According to r2SCAN+rVV10, the lead indium iodide Pb2InI5 (I4/mcm) has a d_NN(Pb–I) of 3.14 Å and a d_NN(In–I) of 3.72 Å.
At the DFT-r2SCAN level, the barium manganese germanide BaMn2Ge2 (I4/mmm) shows a d_NN(Mn–Ge) of 2.61 Å and a d_NN(Ba–Ge) of 3.46 Å.